First-principles data

Cu2GeTe3 (Cm) was studied in DFT-PBEsol, where its density ρ equals 6.116 g/cm3, its mean nearest-neighbour distance equals 2.540 angstrom, its cell parameter a equals 7.308 angstrom, its lattice constant b equals 12.63 angstrom, its unit cell dimension c equals 7.263 angstrom and its β (conventional cell) equals 109.4 °. Measurements on Cu2GeTe3 (phase not stated) find a density of 5.92 g/cm³.
Au4Zn4Ge (#139) was studied in DFT-r2SCAN, where its density ρ equals 12.83 g/cm3, its mean nearest-neighbour distance equals 2.772 angstrom, its cell parameter a equals 8.571 angstrom, its unit cell dimension c equals 3.955 angstrom and its average nearest-neighbor distance at the 12-coordinate Zn site equals 2.819 angstrom.
CoPdCu4Zn6 (#139) was studied in DFT-r2SCAN, where its density ρ equals 8.960 g/cm3, its mean nearest-neighbour distance equals 2.522 angstrom, its cell parameter a equals 4.063 angstrom, its unit cell dimension c equals 18.23 angstrom and its average nearest-neighbor distance at the 14-coordinate Co site equals 2.708 angstrom.
Within DFT-r2SCAN, AlIn3Ga4As6Sb2 (#6) is found to have a density ρ of 5.277 g/cm3, a mean nearest-neighbour distance of 2.534 angstrom, a cell parameter a of 7.291 angstrom, a lattice constant b of 4.210 angstrom, a unit cell dimension c of 13.98 angstrom and a β (conventional cell) of 100.0 °.
Within DFT-r2SCAN, Zr2Fe2Cu (#15) is found to have a density ρ of 7.707 g/cm3, a mean nearest-neighbour distance of 2.399 angstrom, a cell parameter a of 8.831 angstrom, a lattice constant b of 4.938 angstrom, a unit cell dimension c of 7.372 angstrom and a β (conventional cell) of 106.5 °.
zinc-blende MgSe (F-43m) (+1.5% biaxial strain in the (001) plane) was studied in DFT-HSE06, where its density ρ equals 3.239 g/cm3, its mean nearest-neighbour distance equals 2.582 angstrom, its minimum distance from Se to its nearest neighbors equals 2.582 angstrom, its maximum first-shell bond length around selenium equals 2.582 angstrom and its strain perpendicular to the (001) plane equals -2.136 %. Experiment gives unstrained MgSe (phase not stated) a density of 4.21 g/cm³.
Within r²SCAN+rVV10, AlB5N3P3 (Amm2) is found to have a density ρ of 2.401 g/cm3, a mean nearest-neighbour distance of 1.616 angstrom, a cell parameter a of 6.647 angstrom, a lattice constant b of 2.794 angstrom, a unit cell dimension c of 16.08 angstrom and an average first-shell bond length around the P site of 1.812 angstrom.
AgMg5 (#140) was studied in DFT-PBEsol, where its density ρ equals 2.856 g/cm3, its mean nearest-neighbour distance equals 2.851 angstrom, its cell parameter a equals 6.850 angstrom, its unit cell dimension c equals 11.37 angstrom and its average first-shell bond length around the Mg site equals 3.062 angstrom.